Within rev-vdW-DF2, incoming O atom adsorbed on Ir(111) with 5.8 CO per nm² already on the surface (surface cell area 1.03 nm²) is found to have a d(O_ads–Ir_surf), shortest of 2.06 angstrom.